A (1 5 0)-oriented surface of Ti3GaC (Cmcm) was studied in r²SCAN, where its surface energy equals 2.22 J/m2.
FeB2 (Pmmn) was studied in r²SCAN, where its modulus of elasticity in shear equals 170 GPa and its modulus of elasticity equals 424 GPa.
A (0001)-oriented surface of NaScP2S6 (P-31c) was studied in r²SCAN, where its ionization energy equals 7.03 eV.
Within r²SCAN, LiGdCu2As2 (P-3m1) is found to have a cell volume per atom of 16.6 A^3/atom.
Within r²SCAN, the (010) surface of CuHg2InSe4 (Cm) is found to have a surface energy of 0.24 J/m2.
Within r²SCAN, the (100) surface of SnGe (F-43m) (remark: on the Ge side of (100), nearest to Ge) is found to have a kinetic barrier to dissociation of surface-bound H2O with the r2SCAN meta-GGA of 0.70 eV, a r2SCAN H2O(g) dissociative chemisorption barrier of 0.19 eV, a DFT-r2SCAN energy of side-by-side H2O dissociation products of -1.11 eV and an E_TS(H2O dissociation, r²SCAN) of 0.191 eV.
Within rev-vdW-DF2, SbSi15F64 (P-43m) is found to have a volumetric mass density of 2.24 g/cm3 and an energy relative to the most stable decomposition products of 23 meV per atom.
Within the study of a defect (r2SCAN, against HSE06's band edges), a Cl interstitial defect in SnGe2O6 (C2/c) is found to have a formation energy of the defect with the Fermi level at mid-gap, under growth conditions that favour it of 3.20 eV and a formation energy of the interstitial with the Fermi level at midgap, referenced to the pure element of 2.00 eV.
Within r²SCAN, Ca2Pb3O8 (C2/m) is found to have an enthalpy of formation of -1.71 eV atom⁻¹.
The (10-14) surface of Ba2CuO2Cl (R-3m) was studied in r2SCAN+rVV10, where its surface energy equals 0.52 J/m2.
Within r2SCAN+rVV10, Sc4As3S (R-3m) is found to have an average surface energy of the equilibrium crystal shape of 0.86 J/m2, a fractional area of the dominant set of symmetry-equivalent faces on the Wulff polyhedron of 99 %, a flatness of the Wulff construction of 1.003, an elongation of the Wulff polyhedron of 1, a sphericity of the Wulff shape of 0.81 and a formation energy of a 5 nm nanoparticle of -1.608 eV atom⁻¹.
AgCuZnSnTe4 (I-4) was studied in HSE06, where its calculated smallest direct gap equals 0.66 eV and its calculated band gap with SOC equals 0.40 eV.